DFT-PBE gives Sb substituting for Ge (site 1 of 2) in Si3CGe2 (P3m1) (1 in 8) a DOS within ~0.4 eV of EF of 0.162 states/eV per atom.
DFT-PBEsol gives a neutral Nb vacancy in TiNbC2 (R-3m) (28-atom cell) a DOS within ~0.4 eV of EF of 0.282 states/eV per atom.
DFT-PBE predicts that a substitutional Ge dopant (Ge_Sb) in Sb (antimony) (C2/m, No. 12) (biaxial ε∥ = +0.75% on (11-20), 6.25% Ge) (remark: doubtful) has a DOS within ~0.4 eV of EF of 0.255 states/eV per atom.
DFT-PBEsol gives CaMnCoP2 (I-4m2, No. 119) a DOS within ~0.4 eV of EF of 0.524 states/eV per atom.
DFT (r2SCAN) predicts that a neutral S-site vacancy (V_S) (site 1 of 4) in NbW3S8 (Pmm2, No. 25) (24 atoms/cell) (remark: doubtful) has a DOS within ~0.4 eV of EF of 0.253 states/eV per atom.
DFT-PBEsol gives N replacing C (N_C) in rocksalt silicon carbide (1-in-27 replacement) (remark: doubtful) a DOS within ~0.4 eV of EF of 0.087 states/eV per atom.
DFT (LDA) predicts that N replacing O (N_O) (next to 2 Ta) in Ba2HfTaO6 (P4/mmm, No. 123) (N doping level: 16.7%) has a DOS within ~0.4 eV of EF of 0.000 states/eV per atom.
RPBE gives Pd3BiSbSe2 (C2/m) a DOS within ~0.4 eV of EF of 0.356 states/eV per atom and a Pd3Bi2Se2–Pd3Sb2Se2 mixing energy (C2/m endmembers as reference) of -12.85 meV atom⁻¹.